Computed values

PBEsol on r2SCAN geometries gives the recoil ejection of H from the surface of Si(100)-(2×1), with one H on each dimer atom (kick 50° from the outward normal at a random open azimuth to the H atom, which has 1 H-Si bond to the surface and is outermost, 1.18 nm² cell at 0 K) (remark: the same calculation in r2SCAN missed its lab check on differences between elements' cohesive energies) a rigid dissociation energy for loss of neutral H (no atoms relaxed) of 3.51 eV.
LAK on r2SCAN geometries gives an In atom (neighbours O at 2.10, 2.11, 2.15, 2.27 and 2.41 Å; H at 1.90 Å; nearest metal In at 3.17 Å; 1.9 Å from the defect) at an O vacancy holding one H (charge -1; as H on metal; the missing O was bonded to 2 In and 2 Zn; nearest metals In at 2.2 Å, In at 2.3 Å, Zn at 2.4 Å, Ga at 2.9 Å and Zn at 3.0 Å) in amorphous In-Ga-Zn oxide (In:Ga:Zn = 2:1:3) (remark: such values missed their lab check, which had only other elements; a learned potential made the glass; it may ionize in a larger cell; metals trap two of the electrons, and in HSE06 such forms are almost never as stable as charge +1; the sign means little, as η is near 1) a ¹¹⁵In quadrupolar coupling constant C_Q of -151 MHz and an EFG asymmetry parameter η of 0.91.